Calculated properties

According to r²SCAN, Co2N [Pnnm] has a bulk modulus B of 198 GPa.